We ran r2SCAN+rVV10 on monoclinic InSr₃O in C2/c, no. 15 and found that its Sr-4d N(EF) per eV per Sr atom is 0.24, its In-5s N(EF) per eV per In atom is 0.017, its In-5p N(EF) per eV per In atom is 0.85 and its O-2p N(EF) per eV per O atom is 0.019. We ran r2SCAN+rVV10 on monoclinic PuBr₃·6H₂O in P2/c, no. 13 and found that its formation energy from the elements is -1.3 eV/atom. When hexagonal Cd₃K₅F₁₂ in P6̄2m, no. 189 is calculated with DFT (r2SCAN), the mean atoms-in-molecules (AIM) basin volume for K is 18.5 Å^3, the mean atoms-in-molecules (AIM) basin volume for Cd is 14.4 Å^3 and the mean atoms-in-molecules (AIM) basin volume for F is 16.0 Å^3. When orthorhombic PuAgNaSe₃ in Cmcm, no. 63 is calculated with r2SCAN+rVV10, the valence-band separation Ev1 − Ev2 within the VBM spin channel is 0.17 eV. We ran DFT (r2SCAN) on TaV2Ga2 in C2/m and found that its cell volume per atom is 15 Å^3/atom. When orthorhombic AlCrV₆ in Amm2, no. 38 is calculated with DFT (r2SCAN), the free-carrier plasma frequency is 2.84 eV, the √⟨v_F²⟩ is 1.83 ×10⁵ m/s, the ρλ is 12.8 ×10⁻¹⁶ Ω m², the lowest free-carrier plasma energy is 2.27 eV, the largest intraband plasma frequency is 3.64 eV and the resistivity × MFP along the best axis is 8.16 ×10⁻¹⁶ Ω m². We ran hybrid DFT (HSE06) on orthorhombic Cu₆La₃Ba₃O₁₄ in Fmm2, no. 42 and found that its computed band-gap energy is 0.0 eV. We ran DFT (r2SCAN) on LiUTiSe4 in Imma and found that its DOS at EF with SOC is 0.39 per eV per atom. When Tl2MgSiS4 in I-42m is calculated with DFT (r2SCAN), the density-of-states mass of conduction electrons is 0.38 mₑ, the effective density of states in the conduction band at room temperature is 5.8e+18 cm⁻³, the gap to the next-higher conduction band is 2.65 eV, the hole effective mass is 0.80 mₑ, the hole DOS mass mdh is 1.4 mₑ and the Nv at room temperature is 4e+19 cm⁻³. We ran DFT (r2SCAN) on tetragonal Al₈Fe₄Nd in I4/mmm, no. 139 and found that its real permittivity ε′ at 633 nm is 0.11 and its Im(ε) at 633 nm is 19. When orthorhombic IrPtBa₂N₂ in Pmmm, no. 47 is calculated with DFT (r2SCAN), the maximum ρλ over the transport axes is 110 ×10⁻¹⁶ Ω m². We ran r2SCAN+rVV10 on rhombohedral GaIrSr₂ in R3m, no. 160 and found that its free-carrier plasma frequency is 3.36 eV, its √⟨v_F²⟩ is 4.86 ×10⁵ m/s, its ρλ is 22.3 ×10⁻¹⁶ Ω m², its lowest free-carrier plasma energy is 2.77 eV, its largest intraband plasma frequency is 3.62 eV and its resistivity × MFP along the best axis is 20.3 ×10⁻¹⁶ Ω m². When orthorhombic NiSc₂P in Amm2, no. 38 is calculated with DFT (r2SCAN), the stiffness coefficient c44 is 66.7 GPa, the stiffness coefficient c55 is 87.0 GPa and the stiffness coefficient c66 is 89.8 GPa. When trigonal Ti₃SeCl₇ in P3, no. 143 is calculated with r2SCAN+U+rVV10, the bulk modulus B is 20 GPa. We ran r2SCAN+rVV10 on orthorhombic Bi₃Sn₂In₂ in Cmmm, no. 65 and found that its spectral reflectance R(λ) at 450 nm is 83 %, its spectral reflectance R(λ) at 550 nm is 85 %, its spectral reflectance R(λ) at 633 nm is 86 % and its spectral reflectance R(λ) at 650 nm is 86 %. When tetragonal Al₃Sc₂Y in P4/mmm, no. 123 is calculated with DFT (r2SCAN), the nearest-neighbour bond length d(Sc–Al) is 2.92 Å and the nearest-neighbour bond length d(Y–Al) is 3.12 Å.